Computed values

Compound & Space group & Theory & Result \\
\hline
CrMnTa4 & P4/mmm & r2SCAN & bulk modulus 222 GPa \\
Ba3Ga3N5 & C2/c & r2SCAN & average Bader volume of Ba 25.2 Å3; average Bader volume of Ga 10.5 Å3; average Bader volume of N 16.9 Å3 \\